Computed values

When an atomically thin sheet of ordered MoSe0.5S1.5 (Cm, no. 8) (2-layer slab) is calculated with rev-vdW-DF2 (remark: doubtful), the electron affinity is 4.4 eV.

When In7As6Sb (R3m) is calculated with PET-OMat-S (machine-learned potential), the elastic constant C44 is 21.38 GPa.